GeSiO4 (space group No. 5), C2 order with 12% unlike pairs / SevenNet-l3i5 (machine-learned potential) (remark: doubtful: the cells may differ in a second way, such as a distortion that only some of them made, so their differences needn't come from the stated change) / energy difference ΔE with respect to the C2 arrangement having 75% dissimilar-atom pairs -13.47 meV per atom